DFT results

Crystal  Space group  System  Theory  Difference in optical absorption threshold between polarizations [eV]  Linear absorption coefficient at a wavelength of 589 nm [per μm]  Photovoltaic efficiency limit for an absorber thickness of 500 nm [%]  ε∞ (IPA)
AlAs4Cu  P41, No. 76  gap: HSE06, wavelength: 589, thickness: 500  r²SCAN with independent particles and HSE06's gap  0.24  14.52  22.8  11.62